1. pristine (100) facet of TiN, one impact of a neutral 50 eV Ar atom, incidence 0° from the normal, target 0.1 Å from the outermost atom, N, straight path 0.10 Å from N at the top and 0.10 Å from Ti located 2.2 Å below the top, T_slab = 0 K, at the projectile's maximum-force instant: r²SCAN molecular dynamics (remark: one trajectory, not a mean) force acting on the projectile 34.7 eV/Å, d(projectile–nearest N) 1.28 Å, instantaneous penetration depth of the projectile from the topmost host atom (negative above it) -0.74 Å, kinetic energy of the projectile 20.45 eV
2. Ru1 Si1 [Pm3̄m, cubic], (123)[111̄] shear loading, all other σij = 0: r²SCAN (remark: not checked against measurements; in r2SCAN an instability sets in before the peak) critical engineering shear strain at the stress peak 24.5 %
3. (CH₃)₃CNH₂(ads) on N(CH₃)₂-precovered Mo(110) with a N(CH₃)₂ areal density of 3.6 × 10^14 cm⁻², 1.12 nm² surface supercell: RPBE//rev-vdW-DF2 (remark: the same calculation in rev-vdW-DF2 missed its lab check on clean surfaces; the layer rearranges into a higher form than its reference, and a lower one may exist) binding energy to the surface (negative if bound) 1.50 eV, shift in adsorption energy vs. the clean surface (positive if weaker) 1.86 eV
4. 4H-SiC(0001), with one OH on each top Si atom, ordered monolayer of the silanetriol C4H12O3Si (O-H* + R-Si(OH)3 → O-Si(OH)2R* + H2O, R = butyl): rev-vdW-DF2 (remark: not checked against measurements; on the hexagonally stacked one of this polytype's two terraces; the silanes aren't cross-linked; a small difference, which magnifies errors) energy change per molecule added on taking the packing density from 3.49 to 4.07 per nm² (negative if energy is released) -0.3 eV, energy change per molecule added on taking the packing density from 4.07 to 4.88 per nm² (negative if energy is released) 2.5 eV